{"compound": "monoclinic KSc2NbO6", "space_group": "C2/m", "method": "MGGAC", "remark": "doubtful", "harmonic mean of the directional hole effective masses [m0]": 2.241}
{"compound": "triclinic Mg5ZnTeS2Se3", "space_group": "P1", "method": "r2SCAN", "harmonic mean of the directional hole effective masses [m0]": 0.700, "highest Γ-point phonon frequency of the simulation cell [cm-1]": 325.6, "E_mix (ref. Mg5ZnS3Se3 and Mg5ZnTe3Se3, both R3) [meV/atom]": 1.822}
{"compound": "trigonal SrCoO6I", "space_group": "P312", "method": "r2SCAN", "remark": "doubtful", "harmonic mean of the directional hole effective masses [m0]": 6.931}
{"compound": "NaLi2P", "space_group": "Fm-3m", "method": "r2SCAN", "harmonic mean of the directional hole effective masses [m0]": 0.399}
{"compound": "orthorhombic CaPb2F6", "space_group": "Immm", "method": "AM05", "harmonic mean of the directional hole effective masses [m0]": 2.979}
{"compound": "tetragonal SnC5Si2", "space_group": "I-4", "method": "r2SCAN", "harmonic mean of the directional hole effective masses [m0]": 0.430}
{"compound": "rhombohedral Ba4MgSe5", "space_group": "R-3m", "method": "PBEsol", "harmonic mean of the directional hole effective masses [m0]": 0.513, "polycrystalline shear modulus in the Voigt-Reuss-Hill approximation [GPa]": 20.10, "Hill Young's modulus E_H [GPa]": 52.21, "C11 [GPa]": 62.93, "C12 [GPa]": 32.68}
{"compound": "Rb2Ga2SeTe3", "space_group": "C2", "method": "LDA", "harmonic mean of the directional hole effective masses [m0]": 0.412}
{"compound": "rhombohedral CaBi2ZrO6", "space_group": "R-3", "method": "HISS", "remark": "doubtful", "harmonic mean of the directional hole effective masses [m0]": 1.514}
{"compound": "ScBi2SbSe2Te4", "space_group": "Pm", "method": "mBJ", "harmonic mean of the directional hole effective masses [m0]": 1.220}
{"compound": "Zn2SnSiO6", "space_group": "R3", "method": "HLE16", "remark": "doubtful", "harmonic mean of the directional hole effective masses [m0]": 3.029}
{"compound": "LiAgAl2Se4", "space_group": "I-42m", "method": "WC", "remark": "doubtful", "harmonic mean of the directional hole effective masses [m0]": 0.899}
{"compound": "ScInN2", "space_group": "P2/m", "method": "LDA", "remark": "doubtful", "harmonic mean of the directional hole effective masses [m0]": 0.612}
{"compound": "rhombohedral MgAgI3", "space_group": "R-3", "method": "PBEsol", "harmonic mean of the directional hole effective masses [m0]": 0.661, "polycrystalline shear modulus in the Voigt-Reuss-Hill approximation [GPa]": 6.47, "Hill Young's modulus E_H [GPa]": 16.82, "C11 [GPa]": 44.83, "C12 [GPa]": 19.84}
{"compound": "rhombohedral CsLuTe2", "space_group": "R-3m", "method": "PBEsol", "harmonic mean of the directional hole effective masses [m0]": 0.290, "polycrystalline shear modulus in the Voigt-Reuss-Hill approximation [GPa]": 18.33, "Hill Young's modulus E_H [GPa]": 45.82, "C11 [GPa]": 53.72, "C12 [GPa]": 14.77}
{"compound": "RbNa4CuO2Se", "space_group": "P4/mmm", "method": "r2SCAN+D3(BJ)", "remark": "doubtful", "harmonic mean of the directional hole effective masses [m0]": 1.767}